Calculated properties

Crystal  Case  Theory  Remark  Nuclear quadrupole coupling constant C_Q of ¹⁷O [MHz]
amorphous InGaZnO4  O atom (bonded to 2 In and 1 Ga; 3.62 Å from the defect) at interstitial H (charge +1; as a hydroxyl; nearest metals Zn at 2.4 Å, Zn at 2.5 Å, Zn at 2.6 Å, In at 2.7 Å and Zn at 2.9 Å)  LAK on r2SCAN geometries  such values missed their lab check; a learned potential made the glass; includes a lasting rearrangement of the glass  -4.49